First-principles data

Within rev-vdW-DF2, MgSn5O6 (space group P4mm) (+0.75% (001) biaxial strain) is found to have an electron effective mass m* of 0.40 m_e.
Within PBE+D3(BJ), PbSrAsBr (space group Pmm2) (remark: doubtful) is found to have an electron effective mass m* of 0.74 m_e.
Within DFT (r2SCAN), Sn3GeO4 (space group P21) (-3% biaxial strain in the (010) plane) is found to have an electron effective mass m* of 0.33 m_e.
Within DFT (PBEsol), TiRuO3 (space group R3c) is found to have an electron effective mass m* of 0.82 m_e.
Within DFT (PBEsol), an atomically thin sheet of ZrHfSe4 (+2.4% in-plane uniaxial strain perpendicular to the shortest lattice vector, other dimensions fixed) (remark: doubtful) is found to have an electron effective mass m* of 0.31 m_e.
Within DFT-LDA, an atomically thin sheet of Bi2MnSe2Te2 is found to have an electron effective mass m* of 0.86 m_e.
Al2PAs (space group Pm) was studied in RPBE+D3, where its electron effective mass m* equals 0.31 m_e.
Zn2CdMgTe4 (space group Cm) was studied in DFT (PBEsol), where its electron effective mass m* equals 0.10 m_e.
A sheet of Hf2ZrS6 (+1% biaxial strain in its plane) was studied in rev-vdW-DF2 (remark: doubtful), where its electron effective mass m* equals 0.48 m_e.
Within PBE+SOC, an atomically thin sheet of SnGe3Se4 (strained -1.6% along both in-plane axes) is found to have an electron effective mass m* of 0.16 m_e.
Within DFT (PBEsol), monoclinic tungstic oxide (space group P21/c) (+2% (001) biaxial strain) (remark: doubtful) is found to have an electron effective mass m* of 0.33 m_e. As measured, unstrained WO3 (P21/c) has an electron mass of 0.9 m_e (298 K, approximate value).
Within DFT-LDA, PtSnZrSe6 (space group R3) (remark: doubtful: the gap is so narrow that the bands may be inverted) is found to have an electron effective mass m* of 1.16 m_e.
Within rev-vdW-DF2, Ge4SSe3 (space group Pm) is found to have an electron effective mass m* of 0.25 m_e.
GaScN2 (space group P2/m) was studied in DFT (r2SCAN), where its electron effective mass m* equals 0.37 m_e.
ZnMgO2 (space group R3m) (-1.2% (0001) biaxial strain) was studied in DFT-LDA, where its electron effective mass m* equals 0.26 m_e.
rock-salt PbSe (space group Fm-3m) was studied in DFT (PBE), where its electron effective mass m* equals 0.13 m_e. In the lab, PbSe (Fm-3m) shows an electron mass of 0.3 m_e (average weighted mass).
Within DFT-LDA, Ba3In2O5F2 (space group I4/mmm) is found to have an electron effective mass m* of 0.32 m_e.
InBN2 (space group P3m1) was studied in PW91, where its electron effective mass m* equals 0.17 m_e.
Zr2SrBaO6 (space group Pmm2) (uniaxially strained by -1% along [010]) was studied in DFT (PBEsol), where its electron effective mass m* equals 0.66 m_e.
Within DFT (PBE), Al4GaBN6 (space group Cm) (at 6 gigapascals) is found to have an electron effective mass m* of 0.37 m_e.
Within DFT (PBE), Ta3SbO10 (space group Pm) (uniaxially strained by +0.75% along [010]) is found to have an electron effective mass m* of 0.63 m_e.
PbAs2S4 (space group Pnma) (uniaxially strained by -0.75% along [001]) was studied in DFT (PBE), where its electron effective mass m* equals 0.27 m_e.
Within GFN1-xTB (tight binding), an atomically thin sheet of MoSSe (uniaxial strain εyy = +0.75%, y in-plane and ⊥ shortest lattice vector) is found to have an electron effective mass m* of 0.56 m_e.
Within WC, thenardite (anhydrous sodium sulfate) (+3% (001) biaxial strain) is found to have an electron effective mass m* of 0.52 m_e.